DFT results

Formula & Symmetry & System & Theory & Remark & Isotropic component of the sulfur-33 hyperfine interaction [MHz] & Uniaxial hyperfine constant (A∥ − a)/2 of sulfur-33 [MHz] \\
\hline
alpha-quartz silicon dioxide & No. 154 & S-S pair (S_O–S_O), charge +1, spin 1/2, about C2 symmetry, nucleus: S with 2 Si at 2.13 to 2.15 Å, part of the defect and with the most spin, mean of 2 alike & r2SCAN on HSE06 geometries & the isotropic part lacks core polarization & 78.3 & 45.4 \\
gallium(III) arsenide (GaAs) & - & S-N pair (S_As–N_As), charge 0, spin 1/2, about Cs symmetry, nucleus: S with 4 Ga at 2.42 to 2.72 Å, part of the defect, 2.72 Å from the atom with the most spin & DD-PBE0 on HSE06 geometries & this charge is never the stable one; probably depends on the cell's size; the isotropic part lacks core polarization & 62.9 & 2.21 \\
beta-gallium(III) oxide & No. 12 & S replacing O (S_O), charge +1, spin 1/2, on the O site with 3 Ga at a mean 1.91 Å, about C1 symmetry, nucleus: S with 3 Ga at 2.22 to 2.46 Å and 1 O at 2.54 Å, part of the defect and with the most spin & PBEsol on HSE06 geometries & this charge is never the stable one; the isotropic part lacks core polarization & 58.9 & 49.5 \\